First-principles data

## Li2TaNbO6 (#38)
MACE-MPA-0 (machine-learned potential) results
volume: 15 Å³/atom

## B1 LaSb, neutral vacant antimony site (VSb), supercell size: 32 atoms, chemical potential limit: Sb-rich
r2SCAN+D3(BJ) results
defect formation energy: 3.7 eV

## (110)-oriented MnCoCuAl surface (#99), 4.2-Å-thick slab
GGA-PBE results
remark: not the ground state
net moment: 1.2 μB/atom

## ZnSiP2 (P3m1), (11-20) surface, 5.7 Å film
GGA-PBE results
mean distance to the nearest neighbour: 2.237 Å
distance between the film's outermost nuclei: 4.362 Å
shortest distance between two atoms: 2.141 Å

## (0001)-oriented 2H-Ag surface, 14.4-Å-thick slab
PW91 results
theoretical band gap: 0.0 eV
lab value: bulk Ag (phase not stated): band gap = 0 eV (a metal, no gap)

## CaAlSi, (11-20) surface slab, ~10 Å thick, indexed on the ordered crystal's axes
r2SCAN meta-GGA results
work function: 4.2 eV

## (11-20)-oriented In2GaAs2Sb surface (#156), 4.3-Å-thick slab
GGA-PBEsol results
surface energy: 0.4 J/m2

## GaAl4Sb5 (Cm), neutral Sb-on-Ga antisite, 50-atom cell, from the pure elements
GGA-PBE results
remark: doubtful: it includes the strain energy of another functional's geometry
defect formation energy: 1.8 eV

## Ga4PAsSb2 (Cm), (010) surface, 8.3 Å film
rSCAN results
remark: doubtful: it includes the strain energy of another functional's geometry
surface energy: 0.6 J/m2

## 2H-SnS2 (#164), nanosheet, number of layers: 4
PBE+D3(BJ) results
cleavage energy: 0.3 J/m2

## (111)-oriented vacancy-ordered double perovskite Cs2SnI6 surface, 6.7-Å-thick slab
r2SCAN meta-GGA results
surface energy: 0.1 J/m2

## (010)-oriented TiVO4 surface (#65), 6.6-Å-thick slab
r2SCAN meta-GGA results
net moment: 0.2 μB/atom